Simulation summary

r2SCAN gives MgNiRhSb in F-43m an average Mg Bader charge of 1.62 e, an average Ni Bader charge of -0.40 e, an average Rh Bader charge of -1.17 e and an average Sb Bader charge of -0.05 e.

r2SCAN gives GaRh3LaB in Cmcm an average La Bader charge of 1.60 e, an average Rh Bader charge of -0.66 e, an average Ga Bader charge of 0.22 e and an average B Bader charge of 0.16 e.